First-principles data

With r²SCAN+rVV10, we obtain for La₂FeSnO₆ [R3̄] (remark: not the ground state) a theoretical widest gap in the density of states around EF of 1.123 eV and a theoretical ε(lowest unoccupied) − ε(highest occupied) of 0.895 eV.